Simulation summary

Crystal; Space group; Theory; Result
Li₂H₄TeO₆; C2/m; r2SCAN+D4; "crystallographic density D_x 3.73 g/cm3; energy relative to competing phases -4 meV per atom"
MoGa₂; Fddd; r²SCAN; "crystallographic density D_x 8.61 g/cm3; energy relative to competing phases 84 meV per atom; cohesive energy of the solid 3.87 eV atom⁻¹; DOS(E_F) 0.41 per eV per atom"